| formula | symmetry | system | theory | remark | result |
|---|---|---|---|---|---|
| Ca2P | Pnnm, orthorhombic | - | DFT (r2SCAN) | - | density of states N(E) averaged over approximately EF ± 0.2 eV 0.771 states/eV per atom |
| AlB2PAs2 | Imm2, orthorhombic | [010] axis strained uniaxially by +1% | DFT (PBEsol) | - | lattice parameter along the a axis 3.506 Å; unit-cell parameter b 10.63 Å; unit cell dimension c 5.071 Å; density 4.029 g/cc; average nearest-neighbor distance 2.076 Å; minimum first-shell distance around Al 2.311 Å |
| Mg4CsP2As | P4/mmm, tetragonal | - | PBEsol+D3(BJ) | without LO-TO splitting | ω_max(Γ) 362 cm⁻¹ |
| Rb3ClIBr | Imm2, orthorhombic | - | MS1 | - | mixing enthalpy with respect to Immm Rb3ClBr2 and Immm Rb3ClI2 5.290 meV/atom |
| Ga2Cu4Zr3 | P-62m, hexagonal | - | hybrid DFT (HSE06) | - | B0 127 GPa |
| PtPbO4 | I4_1md, tetragonal | - | hybrid DFT (HSE06) | - | formation enthalpy -0.6 eV per atom |
| HgCdSe2 | P4/mmm, tetragonal | - | HSEsol | - | computed Eg 0.0 eV |
| Sn3Si2 | Imm2, orthorhombic | [010] axis strained uniaxially by -1% | DFT (PBEsol) | without LO-TO splitting | ω_max(Γ) 376 cm⁻¹ |
| Mo3Ge2Sn | P3m1, trigonal | - | PBEsol+DMFT | - | max. long-lived d moment (PM state) 2.018 Bohr magnetons; largest instantaneous d-shell moment m_inst 2.685 Bohr magnetons |
| ZnSc2Hf | P4/mmm | - | PET-MAD-S 1.6 (machine-learned potential) | - | mean atomic volume 21 Å³/atom |
| Hf3CO2 | Immm, orthorhombic | under biaxial strain of +1% in the (001) plane | CHGNet 0.3.0 (machine-learned potential) | - | strain-induced change in total energy 1.857 meV/atom; mean in-plane normal stress in the tension-positive convention 2.115 GPa |
| Tl2Zn5S8 | I-4m2, tetragonal | - | PET-OMat-S (machine-learned potential) | - | B0 48 GPa |